isolated neutral As–Re atom pair, lowest electronic state found, classical scattering by the repulsive part of the potential, by centre-of-mass energy; scalar-relativistic LDA (remark: not checked against measurements); momentum-transport cross section for collisions at 100 eV 4.64 Å²; momentum-transport cross section for collisions at 300 eV 3.00 Å²; momentum-transport cross section for collisions at 1000 eV 1.70 Å²; momentum-transport cross section for collisions at 3000 eV 0.957 Å²
Si46N32C26H28 model of a-SiCN:H at 21 at% H, one Xe atom; r2SCAN on r2SCAN+rVV10 geometries (remark: not checked against measurements; the glass is a bond-switching model; in some cells counted from a lower form of the glass); dissolution energy at the most favourable site (referenced to the free gas, negative for binding, 5-cell median) 0.23 eV
gaseous Sn(allyl), name: (allyl)tin; ωB97M-V//ωB97X-D3(BJ) (remark: not checked against measurements); vertical ionization energy 6.39 eV; adiabatic ionization potential 6.34 eV; electron affinity at the fixed neutral geometry 0.33 eV; EA (adiabatic, to the rearranged anion) 0.68 eV; vertical electron detachment energy of the rearranged anion 1.08 eV
the gas-phase reaction SEt2 → SEt + Et; PBE0-D3(BJ) (remark: not checked against measurements); BDE at 298 K 293.0 kJ/mol; ΔS of reaction at T = 298 K and p = 1 bar 195 J/(mol K)